* In3SeS3 (I-43m, no. 217), (2 1 0) facet: r²SCAN work function 4.58 eV
* CuSb2 (Fm-3m, no. 225), (3 1 1) facet: r2SCAN+rVV10 work function 4.41 eV